Simulation summary

HSE predicts that interstitial Cd in Si (charge +1, spin 1/2, about Td symmetry, nucleus: Si with 4 Si at 2.35 to 2.36 Å, 4.72 Å from the atom with the most spin, mean of 4 alike) (remark: this charge is never the stable one; probably depends on the cell's size; the isotropic part lacks core polarization) has an isotropic part of the ²⁹Si hyperfine tensor of -17.7 MHz and an axial spin-dipolar term b of the ²⁹Si A-tensor (A∥ = a_iso + 2b) of -0.29 MHz.
DD-PBE0 on HSE06 geometries gives interstitial Ni in 4H-SiC in P63mc (4H polytype, charge +1, spin 1/2, about Cs symmetry, nucleus: Si with 4 C at 1.85 to 2.00 Å and 1 Ni at 2.26 Å, 2.26 Å from the atom with the most spin) (remark: the isotropic part lacks core polarization) an isotropic part of the ²⁹Si hyperfine tensor of 0.34 MHz and an axial spin-dipolar term b of the ²⁹Si A-tensor (A∥ = a_iso + 2b) of -5.61 MHz.
HSE predicts that P at the N position in beta-Si₃N₄ (charge -1, spin 1/2, on the N site with 3 Si at a mean 1.74 Å, about C1 symmetry, nucleus: Si with 4 N at 1.73 to 1.75 Å, 3.16 Å from the atom with the most spin) (remark: this charge is never the stable one; the isotropic part lacks core polarization) has an isotropic part of the ²⁹Si hyperfine tensor of -82.6 MHz and an axial spin-dipolar term b of the ²⁹Si A-tensor (A∥ = a_iso + 2b) of -3.69 MHz.
r2SCAN on HSE06 geometries predicts that interstitial H in zinc-blende Si₀.₅Ge₀.₅ (an ordered alloy, charge 0, spin 1/2, about C3v symmetry, nucleus: Si with 1 H at 1.58 Å and 4 Ge at 2.39 to 2.75 Å, 2.75 Å from the atom with the most spin) (remark: this charge is never the stable one; probably depends on the cell's size; sensitive to the k-mesh; rough, as it's sensitive to the k-mesh; the isotropic part lacks core polarization) has an isotropic part of the ²⁹Si hyperfine tensor of -2.37 MHz and an axial spin-dipolar term b of the ²⁹Si A-tensor (A∥ = a_iso + 2b) of 1.11 MHz.
PBEsol on HSE06 geometries predicts that Ag at the Si position in α-quartz SiO₂ (charge -2, spin 1/2, about C2 symmetry, nucleus: Si with 4 O at 1.56 to 1.65 Å, 3.16 Å from the atom with the most spin, mean of 2 alike) (remark: the isotropic part lacks core polarization) has an isotropic part of the ²⁹Si hyperfine tensor of 2.91 MHz and an axial spin-dipolar term b of the ²⁹Si A-tensor (A∥ = a_iso + 2b) of -1.09 MHz.
HSE gives a vacancy of N next to interstitial H in Si2N2O in Cmc21 (charge -1, spin 1/2, about C1 symmetry, nucleus: Si with 1 O at 1.63 Å and 3 N at 1.72 to 1.73 Å, 3.13 Å from the atom with the most spin) (remark: this charge is never the stable one; the isotropic part lacks core polarization) an isotropic part of the ²⁹Si hyperfine tensor of -47.1 MHz and an axial spin-dipolar term b of the ²⁹Si A-tensor (A∥ = a_iso + 2b) of -2.89 MHz.